[DD-PBE0] hydrogen interstitial (H_i) in amorphous In-Sc oxide with In:Sc = 5:1 (remark: a learned potential made the glass; not checked against measurements; leaves out levels buried in the valence band; some of its traps are shallow in r2SCAN, and may ionise in a larger cell): σ(εKS) of the filled defect level over sites, charge -1, OH group with two trapped electrons nearby = 0.29 eV
[DFT (r2SCAN)] hydrogen interstitial (H_i) in amorphous In-Sb oxide with In:Sb = 5:1 (remark: a learned potential made the glass; not checked against measurements; leaves out levels buried in the valence band; some of its traps are shallow in r2SCAN, and may ionise in a larger cell): σ(εKS) of the filled defect level over sites, charge -1, OH group with two trapped electrons nearby = 0.34 eV